Computed values

Task: estimate the DFT (r2SCAN) result for MgSn2S3 in Immm.
Answer: calculated minimum vertical band gap 0.878 eV

Q: What does r2SCAN+rVV10 give for Ba6MgZnO8 in R32?
A: The formation energy from the elements is -2.66 eV atom⁻¹.

Task: estimate the SCAN+rVV10 result for Sn2TiSe4Te2 in C2/m.
Answer: DOS within ~0.2 eV of E_F 0.305 states/eV per atom

Q: What does hybrid DFT (HSE06) give for Cu2AlBS4 in I-4?
A: The calculated bandgap energy is 3.02 eV.